* C<sub>14</sub>H<sub>12</sub>O<sub>8</sub>S<sub>4</sub> in P-1, +0.5% uniaxial strain along [001]: rVV10 (remark: doubtful: the cell isn't fully relaxed) harmonic average of the effective mass of holes over crystal directions 2.147 m0, strain energy E<sub>s</sub> 0.058 meV/atom, σ (uniaxial, tension positive) 0.069 GPa
* Fe<sub>2</sub>MgSr<sub>3</sub>O<sub>9</sub> in P-3m1: GGA-PBEsol harmonic average of the effective mass of holes over crystal directions 1.193 m0, maximum atom-resolved spin moment 2.231 μ_B
* TaBiSr<sub>2</sub>O<sub>6</sub> in C2/m: SCAN harmonic average of the effective mass of holes over crystal directions 0.473 m0
* NbK<sub>3</sub>Se<sub>2</sub>Te<sub>2</sub> in Fmm2: TM harmonic average of the effective mass of holes over crystal directions 0.805 m0
* PbCd3S4 in Pm, +1.5% biaxial strain in the (001) plane: LAK harmonic average of the effective mass of holes over crystal directions 0.908 m0, strain energy E<sub>s</sub> 2.401 meV/atom, direction-averaged in-plane stress σ<sub>ip</sub> (positive for tension) 0.857 GPa
* wurtzite BP in P6<sub>3</sub>mc, +4.5% shear strain between [1-100] and [11-20]: r²SCAN harmonic average of the effective mass of holes over crystal directions 0.343 m0, strain energy E<sub>s</sub> 13.73 meV/atom, shear stress 8.395 GPa
* Ga<sub>2</sub>S<sub>3</sub> in I4<sub>1</sub>md, +2% uniaxial strain along [001], other dimensions held: PBEsol+D3 harmonic average of the effective mass of holes over crystal directions 0.684 m0
* AuSbTe in C2/c: optB88-vdW harmonic average of the effective mass of holes over crystal directions 0.217 m0
* Mg<sub>2</sub>Be<sub>4</sub>SeTe<sub>5</sub> in Cm, at 1 GPa: r²SCAN (remark: doubtful) harmonic average of the effective mass of holes over crystal directions 0.396 m0
* Pb<sub>4</sub>GeSe<sub>5</sub> in I4: GGA-PBEsol harmonic average of the effective mass of holes over crystal directions 0.309 m0
* Pb<sub>2</sub>LiNaS<sub>3</sub> in Cm: r²SCAN harmonic average of the effective mass of holes over crystal directions 1.373 m0, Hill shear modulus 15.32 GPa, E<sub>VRH</sub> 37.88 GPa, polycrystalline Poisson's ratio ν (Hill average) 0.236, polycrystalline P-wave velocity 3.005 km/s
* GeAs2O7 in P63/m: r²SCAN harmonic average of the effective mass of holes over crystal directions 2.664 m0
* C4Cl3CoO4Si in R3, at 4.5 GPa: rVV10 (remark: doubtful) harmonic average of the effective mass of holes over crystal directions 5.272 m0
* TiZr<sub>2</sub>S<sub>6</sub> in P-31c: vdW-DF3-opt1 harmonic average of the effective mass of holes over crystal directions 0.655 m0
* CaSeO<sub>4</sub> in I4<sub>1</sub>/a: AM05 (remark: doubtful) harmonic average of the effective mass of holes over crystal directions 5.504 m0
* C6H6GaIO2 in P-1: vdW-DF2 (remark: doubtful) harmonic average of the effective mass of holes over crystal directions 3.044 m0
* montroydite (HgO) in Pnma, -1.6% biaxial strain in the (010) plane: r2SCAN+D3(BJ) (remark: doubtful) harmonic average of the effective mass of holes over crystal directions 1.163 m0
* NbY<sub>3</sub>O<sub>7</sub> in Cmcm: r²SCAN harmonic average of the effective mass of holes over crystal directions 2.022 m0
* TaLaSrBaO<sub>6</sub> in Cm, +3% uniaxial strain along [001], other dimensions held: GGA-PBEsol (remark: doubtful) harmonic average of the effective mass of holes over crystal directions 2.985 m0
* tetragonal SrHfO3 in I4/mcm: r²SCAN (remark: doubtful) harmonic average of the effective mass of holes over crystal directions 2.140 m0
* CdPb<sub>5</sub>S<sub>3</sub>Te<sub>3</sub> in P3m1: r2SCAN+rVV10 harmonic average of the effective mass of holes over crystal directions 0.321 m0, median optical excitation energy 2.656 eV
* AlAuSe<sub>2</sub> in R-3m: rev-vdW-DF2 (remark: doubtful) harmonic average of the effective mass of holes over crystal directions 0.513 m0
* Zn<sub>5</sub>MgS<sub>4</sub>Se<sub>2</sub> in P3m1, at 3 GPa: r²SCAN harmonic average of the effective mass of holes over crystal directions 0.456 m0
* CoPS in Pmn2<sub>1</sub>: mBJ harmonic average of the effective mass of holes over crystal directions 0.420 m0, median optical excitation energy 3.837 eV